formula & symmetry & system & method & remark & result \\
\hline
SiC & F-43m & in uniaxial strain normal to (110), lateral lattice held & r2SCAN & - & E$_{strain}$ at tensile strain ε = 1.2% 2.4 meV atom⁻¹; E$_{strain}$ at tensile strain ε = 3% 14.6 meV atom⁻¹; E$_{strain}$ at tensile strain ε = 6% 55.2 meV atom⁻¹; E$_{strain}$ at tensile strain ε = 9% 117.0 meV atom⁻¹; E$_{strain}$ at tensile strain ε = 12% 195.6 meV atom⁻¹; E$_{strain}$ at tensile strain ε = 15% 286.9 meV atom⁻¹ \\
(100) LiF & - & ligand transfer F* + B(NMe2)3 → NMe2* + BF(NMe2)2, which hands NMe2 to a top Li atom (originally bonded to 5 F), surface unit cell of 1.18 nm² & r²SCAN+rVV10 & a surface atom is also pulled from its site; the product has a lower form & ΔE$_{ZPE}$ for the reaction, from isolated reactants to isolated products 0.04 eV \\
interstitial C near the interface of nitrided SiO2 on 4H-SiC(11-20) & - & 2.3 Å into the 4H-SiC from interface 2, bonded to 1 C + 1 N + 1 Si at charge +2, bonded to 4 Si at charge -1 & HSE06 & one site in one model; the defect moves or rebonds away from this site; its depth differs with its charge; this method missed its lab check; includes rebonding & Franck–Condon level for 0 → -1 above the valence band top of 4H-SiC 3.61 eV; relaxation energy after the vertical transition from charge 0 to -1 0.56 eV; Franck–Condon level for -1 → 0 above the valence band top of 4H-SiC 2.36 eV; relaxation energy after the vertical transition from charge -1 to 0 0.69 eV; mass-weighted structural difference between the equilibrium geometries in charge states 0 and -1 6.2 amu^½ Å \\
elementary step CCCHC(C)O* → CHCC* + CCO* over Al/Cu-terminated η2-CuAl(001) with lattice axes ordered b < c < a & - & - & harmonic transition-state theory on rev-vdW-DF2 & this method missed its lab check on barriers; a much lower path may exist & log10 of the reverse rate constant in s⁻¹ at 300 °C, per site at unit coverages 7.3 \\
hydroxylated α-cristobalite SiO$_{2}$(101) (single silanols, 4.9 OH/nm²) & - & band of the symmetric Si-C stretch of CH3 bonded to Si (mixed with the symmetric Si-O stretch of O bonded to two Si; one mode per cell) at the reacting site before the step O-SiMe3* + InMe3 → O-InMe2* + SiMe4 (earlier: SiMe3(NMe2) binds at O-H and loses NMe2 as HNMe2), 1.6 nm² supercell & PBEsol & - & bond length averaged over the stretching bonds 1.864 Å \\
amorphous In-Zn oxide (In:Zn = 1:1) & - & O atom (of a hydroxyl; neighbours Zn at 2.13 Å (which has 4 O), In at 2.24 Å (6 O), In at 2.40 Å (5 O); H at 0.990 Å; 0.99 Å from the defect) at interstitial H (charge +1; as a hydroxyl; nearest metals Zn at 2.2 Å, In at 2.6 Å, In at 2.7 Å, In at 2.7 Å and In at 2.9 Å) & LAK with a full core hole on r²SCAN geometries & such values missed their lab check; a learned potential made the glass & O K-edge absorption onset shift relative to the same atom without the defect 1.83 eV; shift in the center of gravity of the O K-edge absorption relative to the same atom without the defect 0.83 eV \\
rearrangement of adsorbed Ta(CH$_{3}$O)(NH$_{2}$) to adsorbed Ta(CH$_{3}$OH)(NH) on the N-terminated (10-11) surface of ε-TaN & - & - & rev-vdW-DF2 & this method puts whole depositions too far uphill & surface reaction energy ΔE, each adsorbate in its own cell 1.17 eV \\
Si-substituted GaAlAs$_{2}$ (P-4m2, 1.56% of As atoms replaced, dopant density 3.4×10²⁰ cm⁻³) & - & non-SOC calculation, ordered alloy host at its undoped r2SCAN lattice constants, periodic neutral impurity array & TASK on r²SCAN geometries & not checked against measurements & Fermi level depth below the valence band maximum (undoped host, rigid-band approximation, same hole concentration) 0.126 eV; DOS at the Fermi level in the rigid-band approximation (undoped host, same hole density) 4.5e+21 per eV per cm³ \\
zinc-blende GaAs & F-43m & defect pair of interstitial hydrogen and an oxygen-for-arsenic substitution, charge +1, spin 1/2, about Cs symmetry, nucleus: As with 4 Ga at 2.45 Å, 6.09 Å from the atom with the most spin, mean of 2 alike & HSE06 & this charge is never the stable one; the isotropic part lacks core polarization; in a test radical the isotropic part was over 25% off the all-electron value & isotropic hyperfine coupling to arsenic-75 34.1 MHz; axial hyperfine interaction parameter b for ⁷⁵As (where A∥ = a + 2b) 5.97 MHz \\
the gas-phase silylation W(CH3)6 + Si2H6 → W(SiH3)(CH3)5 + SiH3CH3 & - & - & r²SCAN-D4//ωB97X-D3(BJ) & not checked against measurements; part of the path wasn't followed, so the barrier may be higher & H(TS) − ΣH(isolated reactants) at 298 K for the singlet path 139.2 kJ mol⁻¹ \\
near-interface Ga dangling bond (three N neighbours) with an extra H, Si$_{3}$N$_{4}$ on polar-face Al$_{0.25}$Ga$_{0.75}$N & - & depth 0.6 Å in Al$_{0.25}$Ga$_{0.75}$N from interface 1 between metal-polar (0001) Al$_{0.25}$Ga$_{0.75}$N and Si$_{3}$N$_{4}$ & HSE06 & one site in one model; a lower structure may be missing; not checked against measurements & passivation energy ΔE$_{pass}$ w.r.t. molecular H$_{2}$ at E$_{F}$ − E$_{VBM}$ = E$_{g}$/2 in Al$_{0.25}$Ga$_{0.75}$N (< 0 if exothermic) -0.19 eV \\
the aqueous cleavage of the Si-N bond of SiF3-NHSiH3 (a cluster model of silicon nitride) by HF & - & 6 further explicit waters, etchant at 1 mol/L, associative path & r²SCAN-D4/SMD//B3LYP-D4 & this method missed its lab check; ωB97M-V's Si-N barriers are far below those from measured etch rates & Gibbs free energy barrier at 25 °C (largest rise from the reactants or any preceding minimum) 32.7 kJ mol⁻¹; log10 of the pseudo-first-order Eyring rate constant per bond in s⁻¹ at 25 °C and 1 mol/L etchant 7.1 \\
HfO$_{2}$, tetragonal, S.G. P42/nmc, C on 3.12% of anion sites, compensating O vacancies on 3.12% of O sites & - & fully relaxed Hf$_{32}$C$_{2}$O$_{60}$ supercell & r2SCAN & not checked against measurements; the tetragonal cell is distorted, and is tetragonal only on average & shortest edge length of the pseudo-cubic unit cell 5.077 Å; intermediate pseudocubic lattice constant 5.092 Å; largest of the three pseudocubic cell lengths 5.160 Å \\
Al$_{3}$Nb & I4/mmm & (101) cleavage, D0₂₂-type, symmetric Al termination, interplanar gap at the cut 0.87 Å & r2SCAN & r2SCAN probably overstates the clean faces' magnetism & decohesion energy without relaxation at a separation of 0.15 Å beyond the equilibrium interplanar spacing 0.106 J/m²; decohesion energy without relaxation at a separation of 0.3 Å beyond the equilibrium interplanar spacing 0.371 J/m²; decohesion energy without relaxation at a separation of 0.45 Å beyond the equilibrium interplanar spacing 0.733 J/m²; decohesion energy without relaxation at a separation of 0.6 Å beyond the equilibrium interplanar spacing 1.145 J/m²; decohesion energy without relaxation at a separation of 0.67 Å beyond the equilibrium interplanar spacing 1.346 J/m²; decohesion energy without relaxation at a separation of 0.8 Å beyond the equilibrium interplanar spacing 1.717 J/m² \\
clean β-Si$_{3}$N$_{4}$(0001) surface & - & C atom (bonded to 3 H and C; C-C 1.52 Å) of intact adsorbed GaEt3, adsorption density 0.67 nm⁻² & r²SCAN on r²SCAN+rVV10 geometries & the surface is metastable, as it has a lower form; partly dissociated, with a bond stretched by over 18%; at best metastable, as a reacted form is lower & net Bader charge of the carbon atom in the ground state 0.02 e; Bader charge on core-ionised C, counting the hole's positive charge -1.07 e; Bader electron gain ΔN of the adsorbate in response to core ionization (overestimates the transferred charge) 0.20 \\
second transition state in the aqueous oxidation of the Si-Si bond of Si(NH2)3-SiH3 (a cluster model of silicon-rich nitride) by H2O2 & - & 3 further explicit waters, etchant at 1 mol/L, multistep oxidation; at this point: Si-O forms, Si-Si breaks and O-O breaks & B3LYP-D4/C-PCM & - & Si-Si bond distance (bond to the leaving group) 2.468 Å; imaginary frequency magnitude 502 1/cm \\